Calculated properties

[r2SCAN ΔSCF on r2SCAN+rVV10 geometries] α-cristobalite SiO2(101) with 4.9 single silanols per nm², C atom (in C6H15HfO3; bonded to H, O and 2 C; one of 2 alike) of the adsorbed product of the step O-Hf(OiPr)3* + H2O → O-Hf(OH)(OiPr)2* + iPrOH (earlier: Hf(OiPr)4 monomer binds at O-H and loses OiPr as iPrOH), coverage 0.61 per nm² (remark: not checked against measurements; the product may have lower forms): core-level C 1s binding-energy shift (relative to C bonded to H, O and 2 C in gaseous Hf(OiPr)4) = 0.23 eV, initial-state part of the C 1s shift (relative to C bonded to H, O and 2 C in gaseous Hf(OiPr)4) = 0.69 eV, final-state (screening) part of the C 1s shift (relative to C bonded to H, O and 2 C in gaseous Hf(OiPr)4) = -0.46 eV
[PBEsol on r2SCAN geometries] copper (Cu) [Fm-3m], substitutional Ni dopant (remark: not checked against measurements): E_sol(Ni) vs. bulk Ni = -0.03 eV
[r2SCAN+rVV10] bare W(110), reaction [S]* + Hf(NMe2)4 → NMe2* + [S]Hf(NMe2)3* (Hf(NMe2)4 = tetrakis(dimethylamido)hafnium) at a full inhibitor layer of butanethiol (bound by BuSH → C4H9* + S* + ½ H2; 2.7 per nm²), 1.48 nm² cell (remark: not checked against measurements; the separated products may be too high): reaction energy from the separated reactants to the separated products = 3.75 eV
[r2SCAN + Landauer transport] chlorine substituted on the Al sublattice at the symmetric (101)[010] tilt grain boundary in θ-CuAl2, 1.08 solute atoms per nm² (remark: this method missed its lab check on pure metals' clean boundaries; a lower structure of the clean boundary exists; may not be converged): added area-specific resistance vs. the undoped boundary = 0.092 fΩ m², resistance-area product = 0.761 fΩ m², R̄ = 42.6 %, ballistic Landauer conductance per unit area = 0.5603 ×10¹⁵ S/m²
[DFT (PBEsol)] otherwise H-passivated (110) surface of Si, band of the symmetric Si-H stretch of SiH2 bonded to C and Si (one mode per cell) at the reacting site before the step SiH2CH3* → SiH* + CH4(g) (at two bonded surface atoms (Si-SiH2CH3 and Si-H)), 1.3 nm² cell (remark: not checked against measurements; rough, from few k-points): IIR per cell (in-plane, x + y) = 170 km/mol
[HISS] interstitial H in amorphous InGaZnO4 (cooling rate of 3 × 10¹² K/s) (remark: a learned potential made the glass; not checked against measurements; some of its traps are shallow in r2SCAN, and may ionise in a larger cell): standard deviation among sites of the thermodynamic charge transition level (+1/-1) = 0.18 eV, SD of the (+1/-1) CTL over sites, with any downhill hop taken in both charge states = 0.18 eV
[r2SCAN+rVV10] 1L MoS2, adsorbed fluorine at an areal density of 1.4 atoms/nm², reaction HF(g) → F(surface) + 1/2 H2(g), 1.40 nm² cell (remark: not checked against measurements): mean energy of reaction for building up this coverage from zero = 1.87 eV
[scalar-relativistic r2SCAN] single gas-phase pair of neutral N and Ge atoms, lowest electronic state found, spin-unrestricted: Nα − Nβ at R = 0.125 Å = 1, Nα − Nβ at R = 0.15 Å = 1, Nα − Nβ at R = 0.2 Å = 1, Nα − Nβ at R = 0.25 Å = 1, Nα − Nβ at R = 0.3 Å = 1, Nα − Nβ at R = 0.35 Å = 1